Computed values

| Formula | System | Theory | Remark | Mean ICOHP per F-Ti bond, added F with 2 Ti neighbors [eV] | Mean ICOBI per F–Ti bond, added F with 2 Ti neighbours |
|---|---|---|---|---|---|
| fluorinated anatase TiO$_2$ (001) surface bearing 4.7 terminal F/nm², after 1.6 O/nm² were each substituted by 2 F | 1.28 nm² supercell | r²SCAN+rVV10 | a rebuilt layer, which a real surface needn't reach; from a provisional projection | -3.28 | 0.40 |